Simulation summary

Within PBE0@PBE, a sheet of Si3H (with F for the outermost H) is found to have a calculated minimum direct band gap of 2.712 eV. Within PBEsol, tetragonal ordered Ga0.8Al0.2As(100) [I-4] (13.6 Å film) (remark: doubtful: it includes the strain energy of another functional's geometry) is found to have a specific surface energy of 1.00 J m⁻². Within r2SCAN, a two-dimensional (2D) nanosheet of MoW2S3Se3 (remark: doubtful: it includes the strain energy of another functional's geometry) is found to have a heat of formation of -0.76 eV per atom. orthorhombic KNaSe(100) [Pnma] (8.1 Å film) was studied in PBE, where its specific surface energy equals 0.40 J m⁻². Within PBEsol, trigonal HfZrTiN3 [P3m1] is found to have an a of 3.138 Å and a c of 7.632 Å. Within vdW-DF, tetragonal Mg4Sb2O [I4/mmm] is found to have a calculated band gap of 0.32 eV. A two-dimensional (2D) nanosheet of rhombohedral GaS [R-3m] (3 layers) was studied in PBEsol+D3(BJ), where its electron affinity χ equals 4.11 eV. Within PET-OMat-S+D3(BJ) (machine-learned potential), monoclinic ordered Al0.5Ga0.5Cl3 [C2] is found to have a heat of formation of -1.60 eV per atom. RuPdSi4 [R-3m] was studied in PBEsol, where its density of states N(E) averaged over approximately E_F ± 0.4 eV equals 0.351 states/eV per atom. A two-dimensional (2D) nanosheet of ordered ZrSTe0.75Se0.25 was studied in HSE06 (remark: doubtful: the step to a band edge, which was taken from another method's bands, may not hold here), where its calculated band gap equals 0.00 eV. A neutral vacancy on the selenium sublattice in cubic PdSe2 (24-atom cell, Pd-rich) was studied in MACE-MPA-0 (machine-learned potential), where its ΔE_f equals 0.42 eV. rhombohedral ordered CdS0.25Se0.25Te0.5 [R3m] was studied in PBEsol, where its elastic stiffness c44 equals 12.55 GPa, its ν_VRH equals 0.361, its polycrystalline longitudinal elastic wave velocity v_l equals 3.446 km s⁻¹, its transverse wave speed c_T in a polycrystalline solid equals 1.609 km s⁻¹ and its Θ_D (elastic) equals 173.1 K. Within r2SCAN, scandium replacing titanium in tetragonal ordered Zr0.5Ti0.5O2 [I-4m2] (under -1% of biaxial strain in the (001) plane, 1 in 5) is found to have a cell spin magnetic moment of 1 μB and a largest on-site spin moment of 0.210 μB. Within r2SCAN, Sb substituting for Si (site 1 of 3) in NbSiC2 [P3m1] (1 in 9) is found to have an a of 3.235 Å, a c of 16.62 Å, an avg. dopant–NN distance (4 neighbors) of 2.160 Å and a relative change in volume per atom of 2.229 %. Within rigid-ion Morse (force field), the (0001) surface of CoTiO3 [R-3] (4.6 Å film) is found to have a specific surface energy of 0.93 J m⁻². orthorhombic FeCoNi(010) [Imm2] (7.0 Å film) was studied in LDA, where its average nearest-neighbor distance equals 2.393 Å, its slab thickness d between the centres of the outermost atoms equals 5.188 Å and its shortest interatomic contact equals 2.389 Å.